Calculated properties

Cm InGa3N4(010) [wurtzite (11-20)] on P63mc ZnO(11-20) by r²SCAN+rVV10 => separation work 3.34 J m⁻², minimum distance across the interface d_min 1.93 Å, potential step due to the interface dipole -0.04 eV
Pm-3m Ti3AlN(100) on Cmcm BaZnOS(010) by r²SCAN+rVV10 with HSE06 band edges (remark: this method failed a lab check: a barrier's change between two metals on one substrate) => n-SBH 0.50 eV, p-SBH 2.88 eV